formula  space group  theory  result
MgPt2Al2  P-3m1  DFT-PBEsol  ρel-ph (T = 300 K, lowest-resistivity direction) 8.28 μΩ-cm; ratio of the resistivity along the least conductive direction to that along the most conductive 1.14; electron-phonon resistivity at 77 K in the Ziman approximation 1.36 μΩ-cm; phonon-limited (1/ρ)(dρ/dT) at T = 300 K 0.37 % per K; Drude scattering time τ at 300 K 14.3 fs; PBEsol plasma energy 6.30 eV
LiCa2Pd2  Immm  DFT-PBEsol  ρel-ph (T = 300 K, lowest-resistivity direction) 4.52 μΩ-cm; ratio of the resistivity along the least conductive direction to that along the most conductive 1.95; electron-phonon resistivity at 77 K in the Ziman approximation 1.13 μΩ-cm; phonon-limited (1/ρ)(dρ/dT) at T = 300 K 0.361 % per K; Drude scattering time τ at 300 K 31.5 fs; PBEsol plasma energy 4.92 eV
CsLa2Te3  P-3m1  DFT-PBEsol  ρel-ph (T = 300 K, lowest-resistivity direction) 53.81 μΩ-cm; ratio of the resistivity along the least conductive direction to that along the most conductive 15.78; resistivity of a square wire of width 8 nm at 300 K 78.3 μΩ-cm
LiCu3Zn2  P-3m1  DFT-PBEsol  ρel-ph (T = 300 K, lowest-resistivity direction) 5.57 μΩ-cm; ratio of the resistivity along the least conductive direction to that along the most conductive 1.02; electron-phonon resistivity at 77 K in the Ziman approximation 1.04 μΩ-cm; phonon-limited (1/ρ)(dρ/dT) at T = 300 K 0.36 % per K; Drude scattering time τ at 300 K 11.9 fs; PBEsol plasma energy 8.54 eV
LiNiRhGe  F-43m  DFT-PBEsol  ρel-ph (T = 300 K, lowest-resistivity direction) 8.32 μΩ-cm; ratio of the resistivity along the least conductive direction to that along the most conductive 1.00; electron-phonon resistivity at 77 K in the Ziman approximation 1.22 μΩ-cm; phonon-limited (1/ρ)(dρ/dT) at T = 300 K 0.372 % per K; Drude scattering time τ at 300 K 20.4 fs; PBEsol plasma energy 5.37 eV
LiAgB2  R3m  DFT-PBEsol  ρel-ph (T = 300 K, lowest-resistivity direction) 14.98 μΩ-cm; ratio of the resistivity along the least conductive direction to that along the most conductive 2.06; electron-phonon resistivity at 77 K in the Ziman approximation 1.29 μΩ-cm; phonon-limited (1/ρ)(dρ/dT) at T = 300 K 0.51 % per K; Drude scattering time τ at 300 K 10.5 fs; PBEsol plasma energy 5.08 eV
TiTaOs2  Fm-3m  DFT-PBEsol  ρel-ph (T = 300 K, lowest-resistivity direction) 42.61 μΩ-cm; ratio of the resistivity along the least conductive direction to that along the most conductive 1.00; electron-phonon resistivity at 77 K in the Ziman approximation 6.46 μΩ-cm; phonon-limited (1/ρ)(dρ/dT) at T = 300 K 0.36 % per K; Drude scattering time τ at 300 K 4.9 fs; PBEsol plasma energy 4.83 eV
Rh2CdIn  Fm-3m  DFT-PBEsol  ρel-ph (T = 300 K, lowest-resistivity direction) 3.65 μΩ-cm; ratio of the resistivity along the least conductive direction to that along the most conductive 1.00; electron-phonon resistivity at 77 K in the Ziman approximation 0.65 μΩ-cm; phonon-limited (1/ρ)(dρ/dT) at T = 300 K 0.353 % per K; Drude scattering time τ at 300 K 49.4 fs; PBEsol plasma energy 5.21 eV
Sc5N4S  R-3m  DFT-PBEsol  ρel-ph (T = 300 K, lowest-resistivity direction) 19.75 μΩ-cm; ratio of the resistivity along the least conductive direction to that along the most conductive 2.78; electron-phonon resistivity at 77 K in the Ziman approximation 1.00 μΩ-cm; phonon-limited (1/ρ)(dρ/dT) at T = 300 K 0.49 % per K; Drude scattering time τ at 300 K 16.1 fs; PBEsol plasma energy 3.47 eV
NiBeSi  F-43m  DFT-PBEsol  ρel-ph (T = 300 K, lowest-resistivity direction) 14.57 μΩ-cm; ratio of the resistivity along the least conductive direction to that along the most conductive 1.00; electron-phonon resistivity at 77 K in the Ziman approximation 2.37 μΩ-cm; phonon-limited (1/ρ)(dρ/dT) at T = 300 K 0.38 % per K; Drude scattering time τ at 300 K 4.6 fs; PBEsol plasma energy 8.59 eV
Sc2PCl2  P-3m1  DFT-PBEsol  ρel-ph (T = 300 K, lowest-resistivity direction) 16.96 μΩ-cm; ratio of the resistivity along the least conductive direction to that along the most conductive 137.56; electron-phonon resistivity at 77 K in the Ziman approximation 2.74 μΩ-cm; phonon-limited (1/ρ)(dρ/dT) at T = 300 K 0.39 % per K; Drude scattering time τ at 300 K 16.9 fs; PBEsol plasma energy 3.37 eV
K4H  P-3m1  DFT (r2SCAN)  ρel-ph (T = 300 K, lowest-resistivity direction) 7.56 μΩ-cm; ratio of the resistivity along the least conductive direction to that along the most conductive 37.48; ρph(77 K) from Ziman's formula with r2SCAN 1.39 μΩ-cm; temperature coefficient of resistivity (TCR) due to electron-phonon scattering at 300 K, calculated with r2SCAN 0.43 % per K; electron transport lifetime τtr at 300 K (Drude model, r2SCAN) 45.2 fs; Drude plasma frequency calculated with r2SCAN 3.11 eV
ThSb2  P4/nmm  DFT-PBEsol  ρel-ph (T = 300 K, lowest-resistivity direction) 15.12 μΩ-cm; ratio of the resistivity along the least conductive direction to that along the most conductive 2.28; electron-phonon resistivity at 77 K in the Ziman approximation 3.64 μΩ-cm; phonon-limited (1/ρ)(dρ/dT) at T = 300 K 0.35 % per K; Drude scattering time τ at 300 K 13.0 fs; PBEsol plasma energy 4.51 eV
epsilon-NiIn  -  DFT (r2SCAN)  ρel-ph (T = 300 K, lowest-resistivity direction) 3.49 μΩ-cm; ratio of the resistivity along the least conductive direction to that along the most conductive 7.26; ρph(77 K) from Ziman's formula with r2SCAN 1.34 μΩ-cm; temperature coefficient of resistivity (TCR) due to electron-phonon scattering at 300 K, calculated with r2SCAN 0.36 % per K; electron transport lifetime τtr at 300 K (Drude model, r2SCAN) 22.3 fs; Drude plasma frequency calculated with r2SCAN 5.17 eV
Sc3CS2  R-3m  DFT-PBEsol  ρel-ph (T = 300 K, lowest-resistivity direction) 20.46 μΩ-cm; ratio of the resistivity along the least conductive direction to that along the most conductive 3.03; electron-phonon resistivity at 77 K in the Ziman approximation 2.17 μΩ-cm; phonon-limited (1/ρ)(dρ/dT) at T = 300 K 0.418 % per K; Drude scattering time τ at 300 K 14.7 fs; PBEsol plasma energy 3.56 eV
LaNi2Al3  P6/mmm  DFT (r2SCAN)  ρel-ph (T = 300 K, lowest-resistivity direction) 19.97 μΩ-cm; ratio of the resistivity along the least conductive direction to that along the most conductive 1.52; ρph(77 K) from Ziman's formula with r2SCAN 4.39 μΩ-cm; temperature coefficient of resistivity (TCR) due to electron-phonon scattering at 300 K, calculated with r2SCAN 0.361 % per K; electron transport lifetime τtr at 300 K (Drude model, r2SCAN) 7.9 fs; Drude plasma frequency calculated with r2SCAN 4.90 eV